We ran M06-SX on rhombohedral Gd₂Rh₃Al intermetallic in R3̄m and found that its calculated band gap is 0.00 eV.

We ran AM05 on monoclinic Al2 In1 P2 Sb1 in Cm and found that its calculated band gap is 1.10 eV.

When cubic Hf₃Pt intermetallic in Pm3̄n is calculated with PBEsol+SOC, the calculated band gap is 0.00 eV.

When monoclinic Br4 C6 O6 Ru2 in C2/m (at p = 8 GPa) is calculated with GW (G0W0@HSE06), the calculated band gap is 4.59 eV.

We ran hybrid DFT (HSE06) on rhombohedral Na₅AuAs₂ (sodium gold arsenide) in R3̄m and found that its calculated band gap is 0.97 eV.

When Cs2Li4Ac2BiSb3 in Cm is calculated with DFT (r2SCAN), the calculated band gap is 1.05 eV.

When cubic VO (vanadium oxide) in F4̄3m is calculated with revTPSS (remark: not the ground state), the calculated band gap is 0.00 eV.

We ran DFT (r2SCAN) on tetragonal Ti₂Co₄NiIr intermetallic in P4/mmm (lattice fixed to that of Ti₂Co₄IrPt) (remark: doubtful) and found that its calculated band gap is 0.00 eV.